With r²SCAN+rVV10, we obtain for the (112) surface of CoZn3 in I4/mmm a surface energy σ of 1.76 J m⁻².

Calculations on the (110) surface of Ni(NO3)2 in I41/a with r²SCAN+U yield a surface energy σ of 0.29 J m⁻².

Calculations on the (101) facet of zinc tantalum sulfide (ZnTa3S6) in P21/m with GGA-PBEsol (remark: perhaps lowered by a distortion) yield a surface energy σ of 0.42 J m⁻².

Calculations on the (11-1) facet of lanthanum copper oxide (La15CuO24) in C2 with r²SCAN yield a surface energy σ of 0.77 J m⁻².

With r²SCAN+rVV10, we obtain for the (20-1) facet of monoclinic In2Ge2O7 a surface energy σ of 1.26 J m⁻².

With r²SCAN+rVV10, we obtain for the (110) facet of lithium scandium nickel germanide (LiScNiGe) in F-43m (spin polarization neglected) (remark: may be polar) a surface energy σ of 1.58 J m⁻².

Calculations on the (100) surface of Al3O4(OH) in C2 with r²SCAN yield a surface energy σ of 1.91 J m⁻².

Calculations on the (0001) facet of Sc2Hf3CO2 in P63/mmc with r²SCAN yield a surface energy σ of 1.81 J m⁻².

Calculations on the (112) surface of Ag3SnGe4P6 in I-42m with r²SCAN (remark: may be polar) yield a surface energy σ of 0.80 J m⁻².

With r²SCAN+rVV10, we obtain for the (100) facet of chalcopyrite MgSnSb2 a surface energy σ of 0.61 J m⁻².

Calculations on the (120) facet of MgSiO3 perovskite with r²SCAN yield a surface energy σ of 1.14 J m⁻².

With r²SCAN+rVV10, we obtain for the (101) facet of thallium telluride (Tl5Te3) in I4/mcm a surface energy σ of 0.36 J m⁻².

With r²SCAN, we obtain for the (11-1) facet of Ti-Pd compound Ti2Pd5 in C2/c a surface energy σ of 1.78 J m⁻².

Calculations on the (31-3) facet of scandium titanium nickel silicide (ScTiNiSi2) in C2/m (spin polarization neglected) with r²SCAN yield a surface energy σ of 1.84 J m⁻².

With r²SCAN, we obtain for the (301) facet of SrCa12Bi4Se2Br10 in I4/mmm a surface energy σ of 0.40 J m⁻².

With r²SCAN, we obtain for the (101) facet of silver copper aluminum telluride (AgCuAl2Te4) in I-4 a surface energy σ of 0.36 J m⁻².